Calculated properties

Task: estimate the PBEsol result for tetragonal Br₄CaRb₂ (I4/mmm) (remark: without LO-TO splitting).
Answer: highest-frequency Γ mode without LO–TO splitting 231 cm-1

Task: estimate the PET-OMAD-S (machine-learned potential) result for trigonal As₂In₃Sb (P31m).
Answer: formation enthalpy -0.1 eV atom⁻¹

Task: estimate the HSE06 result for B11 TiAg (P4/nmm) (+1.6% uniaxial strain along [110]).
Answer: mean density of states in a window of roughly ±0.2 eV centred on EF 0.277 states/eV per atom, strain energy per atom 0.997 meV/atom and stress along the uniaxial loading direction (positive for tension) 1.327 GPa

Q: What does r2SCAN give for tetragonal ClO₄Sb₂Sc (P4/mmm)?
A: The bulk modulus B is 93 GPa.

Task: estimate the PBEsol result for Sr5Ba (P4/mmm) (on the lattice of Sr5Ca).
Answer: bulk modulus B 15 GPa

Q: What does EAM (force field) give for orthorhombic Al₃Mo₄ (Fmmm) (remark: doubtful: it relaxed to a cell whose proportions differ from the given one's by over 8%)?
A: The lowest optical phonon frequency at Γ (imaginary shown as negative) is 28.09 cm-1.

Task: estimate the r2SCAN result for rhombohedral AlO₃Sb (R3m).
Answer: formation enthalpy -2.3 eV atom⁻¹

Task: estimate the PET-OMAD-S (machine-learned potential) result for monoclinic C₆HfZr₅ (C2/m) (biaxially strained by +2.25% in the (100) plane).
Answer: mean atomic volume 13 Å³/atom